Computed values

alpha-quartz SiO2 (P3221, trigonal), rhenium at the silicon position (Re_Si), charge +1, spin 1, about C2 symmetry, nucleus: O with 1 Si at 1.66 Å and 1 Re at 1.82 Å, 1.82 Å from the atom with the most spin, mean of 2 alike / HSE06 hybrid DFT / isotropic part of the ¹⁷O hyperfine tensor -4.51 MHz / anisotropic part b of the ¹⁷O hyperfine interaction (A∥ = a_iso + 2b) 5.66 MHz / ¹⁷O quadrupolar coupling constant CQ -4.92 MHz / asymmetry of the EFG tensor 0.35 / integrated spin magnetization in the atom's Voronoi volume 0.131 electrons / s-projected spin magnetization within the atom's PAW sphere 0.001 electrons